Computed values

Calculations on a N–Mg defect pair (N$_{\mathrm{O}}$–Mg$_{\mathrm{Al}}$) in theta-aluminium oxide (charge +1, spin 1/2, on the O site with 3 Al at a mean 1.83 Å and the Al site with 6 O at a mean 1.93 Å, about C1 symmetry, nucleus: O with 3 Al at 1.78 to 2.02 Å and 1 Mg at 2.02 Å, 3.08 Å from the atom with the most spin) with HSE06 hybrid DFT yield a ¹⁷O isotropic hyperfine coupling constant of -2.81 MHz, a uniaxial hyperfine constant b of the oxygen-17 nucleus (A∥ = a + 2b) of -1.91 MHz, a ¹⁷O nuclear quadrupole coupling e²Qq/h of 2.43 MHz, a quadrupole asymmetry parameter of 0.55, a Voronoi spin population of the atom of 0.010 electrons and an integrated p spin density inside the atomic PAW sphere of 0.008 electrons.
Calculations on an O atom (of a hydroxyl; neighbours Ga at 1.86 Å (which has 4 O), Zn at 2.02 Å (4 O); H at 0.986 Å; 0.99 Å from the defect) at interstitial H (charge +1; as a hydroxyl; nearest metals Ga at 2.3 Å, Ga at 2.3 Å, Zn at 2.4 Å, Ga at 2.7 Å and Zn at 3.0 Å) in amorphous Ga-Zn mixed oxide with a molar Ga-to-Zn ratio of 1:1 with r2SCAN meta-GGA (remark: not checked against measurements; a learned potential made the glass; includes a lasting rearrangement of the glass; without the cell's charged background, about 0.2 eV higher per unit of positive charge; with the core hole its sign may differ) yield an initial-state chemical shift of the O 1s binding energy from its mean in the defect-free film of 0.44 eV and a ΔE$_B$(O 1s, initial state) with respect to the same site in the defect-free cell of 0.40 eV.
With HSE06 hybrid DFT, we obtain for a vacancy on the Ga site near the interface of SiO$_2$ on both polar surfaces of GaN (5.9 Å deep in GaN from interface 1, the Ga-polar (0001) face of GaN in contact with SiO$_2$, 4-fold N coordinated) (remark: one site in one model; not converged with the cell's size; an unsure charge correction; this method missed its lab check) a -2/-3 CTL referenced to the VBM of amorphous SiO$_2$ of 3.11 eV and an E$_{CBM}$(a-SiO$_2$) − ε(-2/-3) of 4.36 eV.
Calculations on the reaction Al(EtCp)Cl2* → AlCl2* + (EtCp)* on Al/Ru-terminated RuAl(110) with optB88-vdW//rev-vdW-DF2 (remark: the same calculation in rev-vdW-DF2 missed its lab check) yield a transition-state level on the energy profile, with the gas-phase reactant as zero of -2.91 eV.
Calculations on a Ga atom (with a share of the trapped electrons; neighbours O at 1.86, 1.91 and 1.96 Å; nearest metal Ga at 2.42 Å; 1.7 Å from the defect) at an O vacancy (charge 0; the missing O was bonded to 3 Ga; nearest metals Ga at 1.7 Å, Ga at 2.2 Å, Ga at 2.2 Å, Ga at 3.4 Å and Ga at 3.5 Å) in amorphous In-Ga mixed oxide with a molar In-to-Ga ratio of 1:5 with HSE06 on r2SCAN geometries (remark: such values missed their lab check; a learned potential made the glass; includes a lasting rearrangement of the glass; the sign means little, as η is near 1) yield a ⁷¹Ga quadrupolar coupling constant C_Q of -18.9 MHz and a η (EFG) of 0.96.
With rev-vdW-DF2, we obtain for the decomposition of TaI$_5$* to TaI$_4$* + I* over silicon-terminated TaSi$_2$(10$\bar{1}$2) with preadsorbed hydrogen (13.8 atoms/nm²) (slab cell with a surface area of 1.53 nm²) (remark: this method missed its lab check on clean surfaces' barriers; the surface itself rearranges; the layer rearranges into a higher form than its reference, and a lower one may exist) an activation energy from the adsorbed reactant of 0.88 eV and a transition-state level on the energy profile, with the gas-phase reactant as zero of -0.41 eV.
With RPBE//rev-vdW-DF2, we obtain for the reaction CH3CH(CH2)NC(CH3)NC(CH3)CH3* → CH3C(CH3)NC(CH3)NCH(CH2)CH2* + H* on Al-terminated NiAl(100) an activation energy from the adsorbed reactant of 1.33 eV.
With RPBE on rescaled r2SCAN geometries, we obtain for a freestanding [0001]-oriented nanowire, 0.79 nm in diameter, of titanium [#194] (periodic cell of 13 atoms, current parallel to the wire, at 300 K) (remark: not checked against measurements; partly reconstructed from the ideal cut; a lower magnetic state may have been missed) a ballistic conductance of 2.60 G₀, a Sharvin conductance per unit area of 0.406 ×10¹⁵ S/m², a ballistic conductance per area normalized to the bulk value of 0.589, a conductivity relative to bulk at the same constant relaxation time of 0.440 and a G↑/(G↑ + G↓) in the ballistic limit (↑ = majority spin) of 59 %.
With rev-vdW-DF2, we obtain for the band of the Si-O stretch of OH bonded to Si (mixed with the motion of the slab's own bonds; bend of CH bonded to two C and Ir; one mode per cell) at the reacting site after the step O-H* + Ir(MeCp)(chd) → O-Ir(chd)* + MeCpH (chd = 1,3-cyclohexadiene) on hydroxylated (101) face of α-cristobalite SiO$_2$ with 4.9 OH nm⁻² present as single silanols (1.6 nm² per periodic cell) (remark: such values missed their lab check in r2SCAN+rVV10; the product may have lower forms) a harm. freq. of 947 cm⁻¹.
With r2SCAN meta-GGA, we obtain for a Zn atom (bonded to 4 O; to 5 O without the defect; 3.10 Å from the defect) at an O vacancy with one H 2.4 Å away (charge -1; as H on metal; the missing O was bonded to 1 In, 1 Ga and 2 Zn; the metals nearest to the vacant site are In at 1.7 Å, In at 1.9 Å, Ga at 2.5 Å, In at 2.5 Å and In at 3.4 Å) in amorphous mixed oxide of indium, gallium and zinc in the atomic proportions 3:2:1 (remark: such values missed their lab check; a learned potential made the glass; it may ionize in a larger cell; metals trap two of the electrons, and in HSE06 such forms are almost never as stable as charge +1) a ⁶⁷Zn NQCC (C_Q) of -19.0 MHz and a η (EFG) of 0.28.
With optB86b-vdW, we obtain for a bilayer of H-MoSTe (S-Mo-Te from the bottom) midway between AbA BcB and AbA CaC stacking (site letters run upward through the stack, cations lowercase and anions uppercase) (remark: not checked against measurements; rough, as the gap is nearly or fully closed) a dipole potential step (upper vacuum relative to lower vacuum) of 2566.3 mV.
Calculations on an ordered monolayer of the phosphonic acid C11H25O3P (R-PO(OH)2 → RPO3H* + ½ H2, R = undecyl) on clean platinum (111) surface with rev-vdW-DF2 (remark: not checked against measurements; a small difference, which magnifies errors; at one density or more, includes a rearrangement of the surface) yield a ΔE$_{rxn}$ per additional molecule for a coverage change from 4.28 to 5.00 nm⁻² (exothermic if negative) of -1.6 eV.